We ran r2SCAN on a Zn atom (bonded to 4 O; 2.27 Å from the defect) at interstitial H (charge -1; as H on metal; nearest metals Zn at 1.7 Å, Zn at 1.9 Å, Zn at 2.3 Å, Zn at 2.8 Å and Zn at 3.0 Å) in a-GaZnO (Ga:Zn = 1:1) (remark: such values missed their lab check; a learned potential made the glass; usually not the lowest form at this charge; includes a lasting rearrangement of the glass) and found that its C_Q(⁶⁷Zn) is -20.8 MHz and its EFG asymmetry parameter η is 0.04.
We ran r2SCAN+rVV10 on r2SCAN geometries on an excess Ga atom in non-crystalline SiO₂ (q = 0, average of the lowest-energy sites of the cells) (remark: not checked against measurements; a learned potential made the glass) and found that its solution energy with bulk gallium as the reference state is 2.40 eV and its incorporation energy relative to an isolated Ga atom is -0.63 eV.